weberite-type Sm3TaO7 [No. 20]
functional: r²SCAN
frequency of the strongest IR mode: 289 cm⁻¹
intensity of the strongest infrared line: 1522 km/mol
total infrared intensity: 12143 km/mol
highest polar longitudinal optical phonon frequency: 862 cm⁻¹